At the PBEsol level, Na2GaF5 (C2/m) (remark: doubtful: it relaxed to a cell whose proportions differ from the given one's by over 8%) shows a cell volume per atom of 13.2 Å3/atom.